Calculated properties

PBEsol+DMFT predicts that cubic Pb₂FeBiO₆ (space group Fm3̄m) has a calculated band gap of 0.48 eV. HSE06 hybrid DFT gives monoclinic Ga₂Al₆N₆AsP (space group Cm) a calculated band gap of 0.41 eV. WC predicts that MgCu2SiSSe3 (space group Cm) (-0.8% biaxial strain in the (001) plane) has a calculated band gap of 1.14 eV. PBEsol+DMFT gives orthorhombic La₂Co₂NiPt (space group Imm2) a calculated band gap of 0.00 eV. HSE06+D3(BJ) predicts that C8H4Cl2N2 (space group C2/c) (at 4 GPa) has a calculated band gap of 2.90 eV. OFR2 predicts that Pb3SnHg2Te6 (space group P3m1) has a calculated band gap of 0.00 eV. HSE06 hybrid DFT gives Ga4TaNb3O16 (space group C2) a calculated band gap of 4.82 eV. r2SCAN-L predicts that cubic Cu₇Sb (space group Fm3̄m) has a calculated band gap of 0.00 eV.